hydroxylated (101) face of α-cristobalite SiO₂ with 4.9 OH nm⁻² present as single silanols, band of the symmetric C-H stretch of CH3 bonded to Si (3 modes per cell) at the reacting site before the step O-SiMe3* + Si2Cl6 → O-Si(SiCl3)Cl2* + SiMe3Cl (earlier: SiMe3(NMe2) binds at O-H and loses NMe2 as HNMe2; SiCl3 = trichlorosilyl), 1.6 nm² cell by r²SCAN+rVV10 (remark: such values missed their lab check in r2SCAN+rVV10) => intensity-weighted centroid of the harmonic frequencies 3008 cm^-1, ν_anh (Morse estimate) 2882 cm^-1, ω_harm (D in place of H) 2162 cm^-1